{"compound": "ZnO(10-10) (wurtzite), fluorinated, 11.9 F per square nanometre", "system": "Cl atom (in Cl3Zr; bonded to Zr) of reacted ZrCl4 (split into Cl3F2Zr (with F2 from the slab, on O and Zn) and Cl (on Zn)), θ = 0.75 nm⁻²", "method": "HSE06 ΔSCF on r²SCAN+rVV10 geometries", "remark": "its lab check passed, but had no case like this; the surface is metastable, as it has a lower form; other products may be lower", "core-level Cl 2p3/2 binding energy (from the vacuum level of the adsorbate-free surface, calibrated to one measured line) [eV]": 205.30}
{"compound": "HfO2 film on the Ge(001) substrate", "system": "added Cl atom (bonded to 1 Ge at 2.11 Å; 0.9 Å into the amorphous HfO2 from the interface) at a Ge dangling bond (backed by two Ge and one O) with added Cl (charge 0; 0.1 Å into the amorphous HfO2 from the interface) in a stack", "method": "HSE06 ΔSCF", "remark": "atoms' shifts narrowly missed their lab check; one small model of the interface", "core-level Cl 2p3/2 binding energy (from the valence band maximum of Ge, calibrated to one measured line) [eV]": 198.34}
{"compound": "hydroxylated monoclinic HfO2(-111) surface (2.3 terminal OH/nm², 2.3 bridging OH/nm²)", "system": "Cl atom (bonded to Hf of the surface) of intact adsorbed SiMe2Cl2, θ = 0.76 nm⁻²", "method": "HSE06 ΔSCF on r²SCAN+rVV10 geometries", "remark": "its lab check passed, but had no case like this; partly dissociated, with a bond stretched by over 18%; at best metastable, as a reacted form is lower", "core-level Cl 2p3/2 binding energy (from the vacuum level of the adsorbate-free surface, calibrated to one measured line) [eV]": 203.16}
{"compound": "unfunctionalized (0001) face of hexagonal La2O3", "system": "Cl atom (bonded to Hf, and to 2 La of the surface) of intact adsorbed HfCl4, θ = 0.83 nm⁻²", "method": "PBEsol ΔSCF on r²SCAN+rVV10 geometries", "remark": "its lab check passed, but had no case like this; a little less sure, as it converged slowly", "core-level Cl 2p3/2 binding energy (from the vacuum level of the adsorbate-free surface, calibrated to one measured line) [eV]": 203.37}